With r2SCAN on r2SCAN+rVV10 geometries, we obtain for a free-standing (111) slab of monoclinic (P21/c) HfO2 with 5 cation layers (1 NH3(ads) per side per cell, cell area 49 Å²) (remark: not checked against measurements) a surface energy (mean of both faces, relative to the crystal and free NH3 at 0 K) of 0.98 J/m², an energy relative to the bulk monoclinic (P21/c) phase and free NH3 at 0 K of 298.7 meV per cation and an energy change from the bare film (per NH3 taken up, negative if favorable) of -1.523 eV. Calculations on a Ga atom (neighbours O at 1.84, 1.89, 1.95 and 1.97 Å; H at 1.64 Å; nearest metal Ga at 2.94 Å; 1.64 Å from the defect) at interstitial H (charge -1; as H on metal; nearest metals Ga at 1.6 Å, In at 1.8 Å, Ga at 3.3 Å, In at 3.3 Å and In at 3.5 Å) in amorphous In-Ga oxide (In:Ga = 1:1) with HSE06 on r2SCAN geometries (remark: such values missed their lab check; a learned potential made the glass; usually not the lowest form at this charge; includes a lasting rearrangement of the glass) yield a quadrupole coupling C_Q of ⁷¹Ga of 24.5 MHz and a field-gradient asymmetry η of 0.41. With rev-vdW-DF2, we obtain for a 4-layer stack of BN in Ab Ba Ac Ca stacking (stacking sequence read from the bottom up, capital letters denote anions) (remark: not checked against measurements) a spacing between the facing atomic planes of layers 1 and 2 (from the bottom) of 3.284 Å, a spacing between the facing atomic planes of layers 2 and 3 (from the bottom) of 3.260 Å and a spacing between the facing atomic planes of layers 3 and 4 (from the bottom) of 3.289 Å. With r2SCAN, we obtain for a Ga atom (with a share of the trapped electrons; neighbours O at 1.88, 1.94, 1.95 and 2.14 Å; nearest metal In at 2.80 Å; 1.66 Å from the defect) at an O vacancy (charge 0; the missing O was bonded to 1 In, 1 Ga and 2 Zn; nearest metals Ga at 1.7 Å, In at 1.9 Å, Zn at 2.0 Å, Zn at 2.6 Å and Ga at 2.8 Å) in amorphous In-Ga-Zn-O (In:Ga:Zn = 2:1:3) (remark: not checked against measurements; a learned potential made the glass; it may ionize in a larger cell; with the core hole its sign may differ) an initial-state Ga 1s binding-energy shift (relative to its element's mean in the defect-free film) of 0.22 eV and an initial-state Ga 1s binding-energy shift (relative to the same atom without the defect) of 0.09 eV. Calculations on a C atom (bonded to 2 H, N and C; one of 2 alike) of intact adsorbed trimethyl(pyrrolidino)silane on bare TiN(100) (coverage 0.86 per nm²) with r2SCAN on r2SCAN+rVV10 geometries (remark: the hole is probably overscreened in this small cell) yield a Bader charge of C (with the core hole, counting its charge) of -0.78 e and an adsorbate's gain of Bader electrons with the core hole (which overstates the charge transfer) of 0.53. Calculations on a Ga atom (bonded to 4 O; 3.59 Å from the defect) at interstitial H (charge -1; as H on metal; nearest metals Ga at 1.6 Å, Zn at 1.8 Å, Ga at 3.0 Å, Ga at 3.3 Å and Zn at 3.4 Å) in amorphous In-Ga-Zn-O (In:Ga:Zn = 1:3:2) with r2SCAN (remark: not checked against measurements; a learned potential made the glass; usually not the lowest form at this charge; without the cell's charged background, about 0.2 eV higher per unit of positive charge; with the core hole its sign may differ) yield an initial-state Ga 1s binding-energy shift (relative to its element's mean in the defect-free film) of -0.40 eV and an initial-state Ga 1s binding-energy shift (relative to the same atom without the defect) of 0.00 eV. With ωB97M-V//ωB97X-D3(BJ), we obtain for the gas-phase dissociative electron attachment e⁻ + α-terpinene → C9H13 (SMILES C[CH]C1=CC=C(C)CC1) + CH3⁻ (parent molecule: 1-isopropyl-4-methyl-1,3-cyclohexadiene) (remark: not checked against measurements) a thermochemical threshold energy at 0 K of 2.80 eV. Calculations on the SiHBr2/TiSi(210) adsorption system (Si-terminated surface, crystal axes chosen so that b < c < a) with rev-vdW-DF2 (remark: this method missed its lab check) yield a formation energy (against HBr(g), SiH4(g) and H2(g)) of -3.22 eV.